First-principles data

compound & space group & system & method & result \\
\hline
YAu2Ga2 & I4/mmm & (112) surface & r²SCAN & vacuum work function 3.94 eV \\
rhombohedral Pd4SbTe7 & No. 146 & - & vdW-DF-cx & V/N 23.8 Å³/atom \\
tetragonal Ga3Ca4 & No. 123 & element: Li & r²SCAN & average lithium insertion voltage 0.46 V \\
tetragonal AlCuLi4Se4 & No. 121 & - & HSE & formation enthalpy -1.08 eV atom⁻¹ \\
rhombohedral SnCsF3 & No. 160 & - & HSE06+D3 & formation enthalpy -2.58 eV atom⁻¹ \\
Zr3NiPd2 & Cmcm & - & r²SCAN & magnetic moment per atom 0.00 Bohr magnetons per atom \\
Ti7Rh2B10 & Cmmm & - & GGA-PBE & formation enthalpy -0.99 eV atom⁻¹ \\
tetragonal SrBeC2N4 & No. 122 & - & G₀W₀@r²SCAN, before the exciton & one-shot GW bandgap before subtracting the exciton binding energy 6.88 eV \\